Computed values

formula; space group; case; functional; E(ε) − E(0) [meV/atom]; shear component of the stress tensor [GPa]
O2 Zr1; Pca21; +1.2% shear strain between [001] and [010]; PET-OMAD-S (machine-learned potential); 0.412; 0.984